First-principles data

Calculations on an anti-aligned MgCl2-on-HfS2 bilayer in the AbC BaC registry (anion positions in capital letters, lowest plane first, strained to remove the lattice mismatch) with optB86b-vdW (remark: not checked against measurements) yield an energy referenced to the AbC AcB stacking order of 7.01 meV per unit cell, a van der Waals gap (distance between facing atomic planes) of 3.118 angstrom, an electrostatic potential difference (vacuum above minus vacuum below) of 74.2 mV, an interlayer shear frequency ω_S in the rigid-layer model of 15.7 cm^-1 and an out-of-plane rigid-layer mode frequency of 38.1 cm^-1.
With r2SCAN+rVV10, we obtain for an anti-aligned MgBr2-on-SnSe2 bilayer in the AbC BaC registry (anion positions in capital letters, lowest plane first, strained to remove the lattice mismatch) (remark: not checked against measurements) an energy referenced to the AbC AcB stacking order of 0.81 meV per unit cell, a van der Waals gap (distance between facing atomic planes) of 3.286 angstrom, an electrostatic potential difference (vacuum above minus vacuum below) of 114.2 mV, an interlayer shear frequency ω_S in the rigid-layer model of 13.9 cm^-1, an out-of-plane rigid-layer mode frequency of 28.0 cm^-1 and a 2D electron density lost by the bottom layer to the top layer of -2.97 ×10¹² cm⁻².
Calculations on a bilayer of ZrSSe (Se-Zr-S from the bottom) on PtSe2 midway between AbC AcB and AbC BaC stacking (sites lettered from the bottom, anions in capitals, strained to a common lattice) with r2SCAN+rVV10 (remark: not checked against measurements) yield an energy referenced to the AbC AcB stacking order of 7.82 meV per unit cell, a van der Waals gap (distance between facing atomic planes) of 3.217 angstrom and an electrostatic potential difference (vacuum above minus vacuum below) of 49.1 mV.
With r2SCAN+rVV10, we obtain for a ZrSSe (S-Zr-Se from the bottom) on SnSe2 bilayer in AbC CbA stacking (anion positions in capital letters, lowest plane first, strained to remove the lattice mismatch) (remark: not checked against measurements) an energy referenced to the AbC AcB stacking order of 63.36 meV per unit cell, a van der Waals gap (distance between facing atomic planes) of 3.694 angstrom and an electrostatic potential difference (vacuum above minus vacuum below) of -147.5 mV.